Calculated properties

[GFN1-xTB (tight binding)] Ge1 Si1 in Pmma: atomic volume = 23.0 A^3/atom
[Stillinger-Weber (force field)] Cd1 Hg4 S5 in R3m: atomic volume = 25.1 A^3/atom
[GFN1-xTB (tight binding)] Mo2 S3 Se1 in Pmm2, +3.6% biaxial strain in the (010) plane (remark: doubtful: it relaxed to a cell whose proportions differ from the given one's by over 8%): atomic volume = 19.6 A^3/atom
[BLYP] Al2 C1 Ge1 Mg1 in P3m1: atomic volume = 16.7 A^3/atom